With r²SCAN+rVV10, we obtain for Na3AlF6 [R-3] (no spin) a calculated density of 2.84 g/cc and an atomisation energy per atom of 4.67 eV atom⁻¹. Experimentally, Na3AlF6 (cryolite, P21/c) has a density of 2.948 g/cm³. With r2SCAN, we obtain for Sr2TiGeO6 [P4/mmm, #123] a calculated density of 5.67 g/cc, an E_compound − E_competing phases of 31 meV per atom and an atomisation energy per atom of 5.88 eV atom⁻¹.